DFT results

* CuPtZn3 [C2/c, #15], (001) slab, 8.7 Å thick: optPBE-vdW (remark: doubtful: it includes the strain energy of another functional's geometry) specific surface energy 0.95 J/m^2
* Hf5Te4 [I4/m, #87], (110) slab, 7.5 Å thick: r2SCAN specific surface energy 0.52 J/m^2
* BaIr2 [P4332, #212], (001) slab, 10.0 Å thick: PBEsol work function φ 3.48 eV
* neptunium diarsenide [P4/nmm, #129], neutral arsenic vacancy defect (5-fold site), cell size N_atoms = 24: r2SCAN electronic density of states near the Fermi level (within about 0.4 eV) 0.710 states/eV per atom, spin polarisation near the Fermi level 53.68 %, total spin moment per cell 25.82 Bohr magnetons, largest local spin magnetic moment μ_spin 3.338 Bohr magnetons
* AlPt2Y [R-3m, #166], neutral antisite aluminum on the platinum sublattice, 32-site supercell, all Δμ = 0 relative to the elemental phases: rev-vdW-DF2 (remark: doubtful: it includes the strain energy of another functional's geometry) E_form 0.88 eV
* STeW [P63mc, #186], ultrathin sheet, 2 layers thick: r2SCAN (remark: doubtful) IP 3.11 eV
* Ga3As2Sb [P21], Si substituting for Ga (site 1 of 3), 1 in 12: PBEsol theoretical energy of the lowest unoccupied state relative to the highest occupied state 0.000 eV
* AgZn2AlTe4 [I-42m], In substituting for Al, 1 in 4: PBEsol substitution energy 0.37 eV
* ZrAgAl, (100) film, about 11 Å thick: LDA electronic density of states near the Fermi level (within about 0.2 eV) 0.781 states/eV per atom
* TiVO4, (110) film, about 14 Å thick ({112} on the underlying tetragonal axes), with S for the outermost O: r2SCAN electron affinity χ 5.51 eV
* Al5Ba4CaIn [P-6m2, #187], neutral antisite indium on the calcium sublattice, cell size N_atoms = 44: r2SCAN+SOC electronic density of states near the Fermi level (within about 0.4 eV) 0.504 states/eV per atom
* PdZnF6 [R-3], Cd substituting for Zn, 1 in 4: vdW-DF2 theoretical largest energy gap near the Fermi level 1.408 eV, theoretical energy of the lowest unoccupied state relative to the highest occupied state 1.408 eV
* Si5C3 [I-42m], Sb substituting for Si (4-fold site), 2.5% Sb: HSE06 theoretical largest energy gap near the Fermi level 0.589 eV, theoretical energy of the lowest unoccupied state relative to the highest occupied state 0.000 eV
* BiCaPd [F-43m, #216], (110) slab, 4.7 Å thick: MS-PBEl (remark: doubtful: it includes the strain energy of another functional's geometry) specific surface energy 0.64 J/m^2
* Ag2Ca [Imma, #74], substitutional zirconium impurity at the calcium site, site fraction 1/8: r2SCAN electronic density of states near the Fermi level (within about 0.4 eV) 0.516 states/eV per atom
* CaSc4Zn5 [P4/mmm, #123], (110) slab, 7.1 Å thick: LDA (remark: doubtful: it includes the strain energy of another functional's geometry) specific surface energy 1.34 J/m^2
* Na3Li3Zn2NiO6 [P31m]: r2SCAN cell volume per atom 10.7 Å³ per atom
* BaN3W [P1, #1], substitutional oxygen impurity at the nitrogen site (site 5 of 6), site fraction 1/18: AM05 total spin moment per cell 1 Bohr magnetons, largest local spin magnetic moment μ_spin 0.386 Bohr magnetons
* Ca12EuSr [R-3, #148]: PBEsol ρ 2.096 g/cm^3, mean nearest-neighbor separation 3.727 Å, cell parameter a 16.24 Å, c-axis length 7.501 Å, avg. distance from Eu to its 8 NNs 3.748 Å, avg. distance from Sr to its 8 NNs 3.796 Å
* BaCaAl4O8 [Pm]: LMBJ (remark: doubtful) average electron effective mass 1.91 m₀
* B2BaCo2 [I4/mmm, #139], neutral carbon in an interstitial position, 25-site supercell, all Δμ = 0 relative to the elemental phases: HSE06 (remark: doubtful: it includes the strain energy of another functional's geometry) E_form 1.39 eV
* Sn3O4 [Pbam], (100) surface, 18.2 Å film: r2SCAN IP 5.34 eV
* Al7IrPd8 [P1, #1], dopant pair: middle: HISS electronic density of states near the Fermi level (within about 0.4 eV) 0.290 states/eV per atom
* Ga2In3P4Sb [R3m, #160], (11-20) slab, 8.2 Å thick: vdW-DF3-opt2 IP 5.22 eV